Calculated properties

r2SCAN+rVV10//rev-vdW-DF2 predicts that the carbon-depositing step CCHCCHC* → CHCCHC* + C* on the (10-11) face of ruthenium (remark: not checked against measurements) has a reaction energy (each species adsorbed separately) of -0.91 eV.

rev-vdW-DF2 gives oxygen-assisted abstraction HCOOH* + O* → HCOO* + OH* on Mo(110) precovered with 6.2 O per nm² (1.12 nm² cell) (remark: not checked against measurements; the layer rearranges into a higher form than its reference, and a lower one may exist) a reaction energy (each species adsorbed separately) of -0.35 eV.

r2SCAN+rVV10 predicts that the etch step *Hf + *OH + HF(g) + HF(g) → *Hf-F + HF(g) + H2O(g) (HF turning OH into H2O, with a second HF as the proton's relay) on hydroxylated monoclinic HfO2(-111) with 2.3 terminal OH, 2.3 bridging OH and 2.3 H2O per nm² (1.31 nm² cell) (remark: not checked against measurements) has a reaction energy (from the separated reactants to the separated products) of -0.26 eV and a reaction energy (from the separated reactants to the separated products, at the best site found) of -0.50 eV.

r2SCAN+rVV10//rev-vdW-DF2 predicts that Rh(CH2CHCHCH2)* → Rh(CH2CHCCH2)* + H* on Rh(111) (remark: this method puts whole depositions too far uphill; the slab's lower magnetic state isn't used) has a reaction energy (each species adsorbed separately) of -0.20 eV.